Computed values

a-InGaZnO4 cooled at a rate of 270 × 10¹² K/s, Zn atom (bonded to 4 O; 3.91 Å from the defect) at an O vacancy holding two H (charge 0; as two H on metals; the missing O was bonded to 2 In, 1 Ga and 1 Zn; nearest metals Ga at 1.8 Å, In at 2.2 Å, In at 2.3 Å, Zn at 2.3 Å and In at 3.6 Å) by r2SCAN (remark: such values missed their lab check; a learned potential made the glass) → ⁶⁷Zn C_Q 27.4 MHz, quadrupolar asymmetry 0.40